Calculated properties

compound	space group	functional	result
SnRh₆La₁₂	No. 204	r2SCAN	mean net atomic charge of La from Bader analysis 1.00 e; mean net atomic charge of Rh from Bader analysis -1.60 e; mean net atomic charge of Sn from Bader analysis -1.95 e
Sn₂La₅NTe	No. 123	r²SCAN+rVV10	Te-site V_zz -16.2 ×10²¹ V/m²; EFG asymmetry parameter η at the Te site 0.00
Cu₄PdLa₂Ge₃	No. 115	r2SCAN	ħω_p (intraband, unscreened) 3.91 eV; lowest of the three principal unscreened plasma energies 3.01 eV; lowest plasmon frequency 14.07 eV; plasmonic figure of merit −ε′/ε″ at 633 nm 0.08; solar energy absorption of an opaque layer 43 %; visible light transmittance of a 10 nm film 29 %
Ir₂UGd	No. 11	r2SCAN	magnetic polarization J 1.23 T; Fermi-level spin polarization 33 %
CaSeO₄	No. 64	r2SCAN	electron density-of-states effective mass 0.58 mₑ; CB effective density of states at 300 K 1.1e+19 per cm³; ΔE to next CB 0.95 eV; effective mass (holes) 4.1 mₑ; m*_DOS,h 4.4 mₑ; effective density of states at the valence band edge at 300 K 2.3e+20 per cm³
Sn₂RuY	No. 63	r2SCAN	theoretical energy gap including spin-orbit interaction 0.00 eV
La3Co2Ga9	Immm	r2SCAN	Co-site V_zz 1.53 ×10²¹ V/m²; EFG asymmetry parameter η at the Co site 0.40; magnitude of the Co quadrupole coupling constant 15.5 MHz; max. NQR freq. (Co) 3.27 MHz
Ba₂TeSe₅	No. 8	r²SCAN+rVV10	bulk/shear modulus ratio 1.63; v_l 3.36 km s⁻¹; shear-wave speed c_s 1.95 km s⁻¹; Debye-averaged speed of sound 2.17 km s⁻¹; characteristic Debye temperature Θ 206 K; κ_min 0.41 W/m-K